## W2OsN (space group P63/mmc)
a learned potential, on a structure that the potential relaxed and DFT didn't results
volume by a learned potential, on a structure that it relaxed and DFT didn't: 12.42 Å³ per atom
formation energy by a learned potential, on a structure that it relaxed and DFT didn't: -0.153 eV per atom
energy above rivals by a learned potential, on a structure that it relaxed and DFT didn't: 36 meV per atom

## Mg7Ti9N16 (space group R-3m)
DFT-r2SCAN results
magnetic moment: 0.00 μB/atom

## Ba$_6$Ni$_5$O$_{15}$ (space group R32), temperature: 300
r²SCAN+U results
share of the heat-carrying phonons' scattering that is by four-phonon collisions at 300 K by the Boltzmann equation in r2SCAN+U: 8.0 %
free path beyond which half of the heat is carried at 300 K by the Boltzmann equation in r2SCAN+U: 29.3 nm

## (310) Cd$_2$Sn$_2$SbP$_3$ surface (space group C2)
r²SCAN+rVV10 results
surface energy: 0.76 J/m2

## GaAl$_2$N$_3$ (space group Cmc2$_1$), temperature: 300, grain: 20
DFT-HSE06 results
lattice thermal conductivity along c at 300 K by the Boltzmann equation in HSE06: 119.49 W/(m K)

## Ra4ZrTi2SnO12 (space group R-3m)
DFT-HSE06 results
magnetic moment: 0.00 μB/atom

## Ni$_3$ZnAl$_2$ (space group P$\bar{3}$m1)
DFT-r2SCAN results
volume: 11.7 Å³/atom

## LaTa$_3$O$_6$ (space group P6$_3$/mcm)
DFT-HSE06 results
electronic permittivity: 7.23
lowest optical vibration at Γ: 48 cm⁻¹
highest vibration at Γ, with the longitudinal shift: 696 cm⁻¹

## GeSi$_2$O$_6$ (space group P4$_3$2$_1$2)
DFT-r2SCAN results
electronic permittivity: 2.38
lowest optical vibration at Γ: 59 cm⁻¹
highest vibration at Γ, with the longitudinal shift: 1209 cm⁻¹

## OsZnGaGe (space group P42nm)
DFT-r2SCAN results
formation energy: -0.12 eV/atom

## Rb2TeSeS (space group Cc, no. 9)
DD-r²SCANH with spin-orbit coupling results
theoretical band gap: 2.00 eV

## orthorhombic perovskite SrRhO$_3$
DFT-r2SCAN results
largest atomic moment: 0.50 μB
magnetisation: 0.19 T
size of the spin polarisation at Fermi level: 100 %
lead of parallel spins over the best other order: 27 meV per magnetic atom